## CsLaNb2O7 in P4/mmm, -2% uniaxial strain along [100]
DFT (PBE) results
me*: 0.52 m_0